DFT-r2SCAN gives an O atom (bonded to 3 In and 1 Ga; 3.15 Å from the defect) at an O vacancy holding one H (charge +1; as H on metal; the missing O was bonded to 2 In and 1 Zn; nearest metals In at 2.1 Å, In at 2.1 Å, Zn at 2.7 Å, Zn at 3.6 Å and Zn at 3.6 Å) in underdense amorphous InGaZnO4 of density 5.53 g/cm³ (remark: such values missed their lab check; a learned potential made the glass) a ¹⁷O quadrupolar coupling constant C_Q of -2.46 MHz and a quadrupolar asymmetry of 0.19.